rhombohedral ordered In0.5Ga0.5Sb0.5As0.5(11-20) (space group No. 160) (4.3 Å film) was studied in PBEsol, where its mean distance to the nearest neighbour equals 2.519 Å, its distance between the film's outermost nuclei equals 2.807 Å and its shortest distance between two atoms equals 2.443 Å.